{"compound": "monoclinic HfO2", "system": "phosphorus incorporated on the hafnium sublattice, q = +1, P relaxed off-site, no electron–phonon scattering, defect density 1e20 cm⁻³, isotropic average", "method": "HSE06 (partly with r2SCAN force constants) + T-matrix and Boltzmann transport", "remark": "the same calculation in r2SCAN missed its lab check on dopants that give free carriers; the defect's scattering is probably a little low; the host's anharmonic force constants fit less well than usual", "lattice thermal conductivity κL at 300 K including only the force-constant perturbation of the defect [W/mK]": 8.53}
{"compound": "amorphous SiOCN with 11% H (modelled as Si40O40N18C10H14)", "system": "one HCl molecule, at one cell's lowest site, centred 2.78 Å from the nearest atom of the undisturbed glass, closest contact H to O 1.80 Å, at rest", "method": "r2SCAN+rVV10", "remark": "the glass is a bond-switching model; for the intact gas, which may also react with the glass", "ω_harm of the guest (highest mode, fixed host) [cm⁻¹]": 2590, "ω_harm of the guest (2nd highest mode, fixed host) [cm⁻¹]": 530, "3rd highest guest harmonic frequency in the frozen-host approximation [cm⁻¹]": 460, "rigid-host harmonic frequency ω of guest mode 4 (in descending order of frequency) [cm⁻¹]": 120, "rigid-host harmonic frequency ω of guest mode 5 (in descending order of frequency) [cm⁻¹]": 80, "rigid-host harmonic frequency ω of guest mode 6 (in descending order of frequency) [cm⁻¹]": 50}
{"compound": "amorphous In-Ga-Zn oxide (In:Ga:Zn = 5:1:3)", "system": "O atom (bonded to 2 In and 1 Ga; 3.27 Å from the defect) at an O vacancy (charge 0; the missing O was bonded to 3 In and 1 Zn; nearest metals In at 1.7 Å, In at 1.8 Å, In at 2.7 Å, Zn at 2.7 Å and In at 3.6 Å)", "method": "DFT-r2SCAN", "remark": "not checked against measurements; a learned potential made the glass; with the core hole its sign may differ", "initial-state O 1s binding energy relative to the average for oxygen in the defect-free film [eV]": -0.44, "O 1s binding energy shift without final-state effects, relative to the same atom in the absence of the defect [eV]": -0.11}
{"compound": "gas-phase dissociative ionization e⁻ + Ta(allyl)Cl4 → Ta(allyl)Cl3⁺ + Cl + 2 e⁻", "method": "B2GP-PLYP-D3(BJ)//ωB97X-D3(BJ)", "remark": "not checked against measurements", "0 K thermochemical threshold energy [eV]": 10.32}
{"compound": "4-layer WSe2 with AbA CaC AcA CaC stacking", "system": "stacking written from the bottom layer up, anion sites capitalized", "method": "DFT (LDA)", "remark": "not checked against measurements", "valence band maximum with respect to the top-surface vacuum level [eV]": -5.078, "CBM energy referenced to the top-surface vacuum level [eV]": -4.089}
{"compound": "Pca2₁ Hf0.5Zr0.5O2 with 3.12% Gd on cation sites and 1.56% F on anion sites", "system": "zero pressure, single Zr16Hf15GdO63F SQS realization, uniform (no nucleation or domain walls) switching through the tetragonal phase", "method": "DFT-PBEsol", "remark": "not checked against measurements", "energy barrier for polarization reversal [meV per formula unit]": 56.3, "energy of the switched state referenced to the as-built state, dopants staying on the same sites [meV per formula unit]": 3.6, "half of the polarisation reversal 2P_s along the c-axis [μC/cm2]": 52.5}
{"compound": "CoSi", "space_group": "P2_13", "system": "(201) slab, outer planes as cut: Si/Si/Si/Si at depths of 0.0/0.3/0.6/0.9 Å", "method": "r2SCAN+rVV10//rev-vdW-DF2", "remark": "not checked against measurements", "E_surf (at mid-range chemical potentials) [J/m^2]": 2.7}
{"compound": "Zr(NEtMe)4 adsorbed on Si(100)-(2×1), with one OH and one H on each dimer, and every OH on the same side of the row", "system": "molecularly adsorbed at 0.42 per nm²", "method": "r2SCAN+rVV10", "remark": "at best metastable, as a reacted form is lower in r2SCAN+rVV10", "substrate deformation energy E_def,sub [eV]": 0.34, "molecular deformation energy on adsorption [eV]": 0.43, "adsorbate-surface interaction energy E_int at the adsorbed geometry [eV]": -1.87, "nonlocal dispersion component of E_ads [eV]": -0.68}
{"compound": "YF3(010)", "system": "reaction Y* + 3 F* + Ga(NMe2)3(g) → Y vacancy + YF2(NMe2)(g) + GaF(NMe2)2(g) at a top Y atom (originally bonded to 8 F), 1.66 nm² cell", "method": "RPBE//r2SCAN+rVV10", "remark": "r2SCAN+rVV10 missed its lab check on which materials etch", "net reaction energy per atom removed [eV]": 4.00}
{"compound": "amorphous gallium-zinc oxide (1:1 Ga:Zn)", "system": "O atom (bonded to 1 Ga and 3 Zn; 2.96 Å from the defect) at an O vacancy (charge +2; the missing O was bonded to 1 Ga and 3 Zn; nearest metals Ga at 2.1 Å, Zn at 2.2 Å, Zn at 2.2 Å, Zn at 2.2 Å and Ga at 3.0 Å)", "method": "LAK on r2SCAN geometries", "remark": "such values missed their lab check; a learned potential made the glass; includes a lasting rearrangement of the glass; the sign means little, as η is near 1", "¹⁷O quadrupole coupling C_Q (eQV_zz/h) [MHz]": -1.66}
{"compound": "N_O in amorphous In-Ga-Zn-O (In:Ga:Zn = 4:1:1)", "system": "In–O bond distances of 2.07, 2.10 and 2.23 Å at this oxygen site before the defect is introduced", "method": "HISS", "remark": "a learned potential made the glass; not checked against measurements, and a related check on crystals missed; one site in one model", "charge-state transition level (+1/−1) under the CBM [eV]": 0.35, "charge-state transition level (+1/−1) referenced to the VBM [eV]": 2.75}
{"compound": "amorphous SiO2 with 4.1 OH per nm²", "system": "etch step (*O)2SiF2 + HF(g) → (*O)SiF3 + *OH (HF breaking the Si-O back bond, with a neighbouring group of the surface as the proton's relay; once the site has reacted with 1 HF), at a site where one Si atom starts bonded to F at 1.57, F at 1.57, O at 1.61, O at 1.61 Å, 1.45 nm² cell", "method": "r2SCAN+rVV10", "remark": "not checked against measurements; one patch of a glass that a learned potential made; one site of one small amorphous model; the surface is metastable, as it has a lower form", "energy of adsorption before the reaction step (negative if bound) [eV]": -0.80, "reaction energy ΔEr from the isolated reactants to the product [eV]": -0.63}
{"compound": "polar orthorhombic (Pca21) Hf0.5Zr0.5O2 with Gd on 12.5% of the cation sites and compensating vacancies on 3.12% of the O sites", "system": "(111) film with εxx = εyy = -2% in the film plane, one quasirandom Hf14Zr14Gd4O62 supercell, monodomain, index 1 for the long axis, index 3 for the polarization direction relative to fluorite", "method": "r2SCAN+rVV10", "remark": "not checked against measurements", "piezoelectric charge constant d33,f of a clamped film, perpendicular to the film plane [pm/V]": -2.73}
{"compound": "wurtzite AlN with Sc on 41.7% of the cation sites", "system": "(0001) film at +1% biaxial strain, one quasi-random Al28Sc20N48 cell", "method": "r2SCAN+rVV10", "remark": "not checked against measurements", "ε⊥^S (static, E ⊥ c)": 9.90, "ε∥(0) for E ∥ c at fixed strain": 15.52}
{"compound": "a-InGaZnO4 at a low density of 5.24 g/cm³", "system": "O atom (bonded to 1 Ga and 2 Zn at 1.84 to 1.92 Å), quenched sample no. 4, free of defects", "method": "LAK on r2SCAN geometries", "remark": "such values missed their lab check; a learned potential made the glass", "¹⁷O quadrupole coupling C_Q (eQV_zz/h) [MHz]": 4.96}
{"compound": "amorphous In-Ga-Zn oxide (In:Ga:Zn = 1:1:2)", "system": "O atom (bonded to 1 In, 1 Ga and 2 Zn; 2.72 Å from the defect) at an O vacancy holding one H (charge +1; as H on metal; the missing O was bonded to 1 In and 3 Zn; nearest metals Zn at 1.8 Å, In at 2.1 Å, Zn at 2.3 Å, Zn at 2.5 Å and Zn at 3.6 Å)", "method": "DFT-r2SCAN", "remark": "such values missed their lab check; a learned potential made the glass", "¹⁷O quadrupole coupling C_Q (eQV_zz/h) [MHz]": 3.25, "quadrupole asymmetry parameter η": 0.20}
{"compound": "wurtzite AlN(0001) film sandwiched between two Pt(001) electrodes under short-circuit boundary conditions", "system": "8 cation planes thick, fcc Pt strained to fit the film, abrupt single-domain model, at the interface that the polarization points away from", "method": "r2SCAN+rVV10", "remark": "not checked against measurements", "areal number density of film N to electrode Pt contacts [per nm²]": 12.0, "shortest N(film)–Pt(electrode) distance [angstrom]": 2.07, "average N–Pt contact length (N in the film, Pt in the electrode) [angstrom]": 2.11, "areal number density of film Al to electrode Pt contacts [per nm²]": 13.7, "shortest Al(film)–Pt(electrode) distance [angstrom]": 2.75, "average Al–Pt contact length (Al in the film, Pt in the electrode) [angstrom]": 2.90}
{"compound": "monoclinic HfO2(001) slab supported on non-crystalline SiO2", "system": "O atom (bonded to 1 Si at 1.67 Å and 1 Hf at 1.92 Å with an angle of 137°; bonded to the added Hf; 2.4 Å into the amorphous SiO2 from the interface) at interstitial Hf (charge -2; 1.1 Å into the amorphous SiO2 from the interface) in a stack", "method": "DFT-HSE06", "remark": "one small model of the interface; includes a wider rearrangement of the stack; atoms move off their sites", "ground-state intrinsic atomic orbital (IAO) charge on the oxygen atom [e]": -0.79}
{"compound": "amorphous indium-gallium oxide (3:1 In:Ga)", "system": "O atom (bonded to 1 In and 2 Ga; to 2 In and 2 Ga without the defect; 2.94 Å from the defect) at an O vacancy (charge +2; the missing O was bonded to 2 In and 1 Ga; nearest metals In at 2.5 Å, In at 2.6 Å, Ga at 2.9 Å, Ga at 3.1 Å and In at 3.5 Å)", "method": "DFT-r2SCAN", "remark": "such values missed their lab check; a learned potential made the glass", "¹⁷O quadrupole coupling C_Q (eQV_zz/h) [MHz]": 5.55, "quadrupole asymmetry parameter η": 0.85}
{"compound": "surface reaction cyclo[CH2CH2CH2CHCH](ads) → cyclo[CH2CH2CHCHCH](ads) + H(ads) on RhAl(110) with mixed Al/Rh termination", "method": "optB88-vdW//rev-vdW-DF2", "remark": "the same calculation in rev-vdW-DF2 missed its lab check", "barrier height from the adsorbed reactant to the transition state [eV]": 0.90, "transition-state energy relative to the gas-phase reactant [eV]": -0.24}
{"compound": "the gas-phase dissociation MnCl(CO)4 → Mn(CO)4 + Cl", "method": "B2GP-PLYP-D3(BJ)//ωB97X-D3(BJ)", "remark": "not checked against measurements; a ground state's spin is unsure; spin-contaminated", "0 K bond dissociation energy [eV]": 3.94}
{"compound": "vapor-phase Al(CF3)2 splitting into neutral Al(CF3) and CF3 fragments", "method": "PBE0-D3(BJ)//ωB97X-D3(BJ)", "remark": "not checked against measurements", "0 K bond dissociation energy [eV]": 1.64}
{"compound": "clean (100) surface of TiN", "system": "reaction Ru(tmm)(CO)3 → Ru(tmm)(CO)2* + CO* (Ru(tmm)(CO)3 = tricarbonyl(trimethylenemethane)ruthenium) at a full inhibitor layer of acetylacetone (enol) (bound by Hacac → C5H7O2* + ½ H2; 3.4 per nm²), lateral cell area 1.78 nm², under 10 Pa of gas", "method": "transition-state theory on r2SCAN+rVV10", "remark": "not checked against measurements; from a constrained structure, not a true saddle; with estimated vibrations", "log10 of the reaction probability at 250 °C": -32.9}
{"compound": "InSe monolayer, free-standing, with one top-side Se point vacancy and one In atom", "method": "r2SCAN+rVV10", "remark": "not checked against measurements", "out-of-plane diffusion barrier across the sheet from the top side, from the landing site [eV]": 1.56, "energy barrier for penetration through the sheet from below, measured from the landing site [eV]": 1.62}